Si(100)-(2×1):I with one I on each dimer atom, etch step (*Si)2(*SiI)SiI → the surface without it + SiI2(g) (SiI2 leaving, with its neighbour's I), periodic surface cell, 1.18 nm² in area by rev-vdW-DF2//r2SCAN+rVV10 (remark: r2SCAN+rVV10 missed its lab check on barriers; for the first to leave a perfect terrace; includes the strain of a crowded layer; the product is barely a minimum; the saddle may be that of another motion) -> reverse reaction barrier with the products still adsorbed 0.02 eV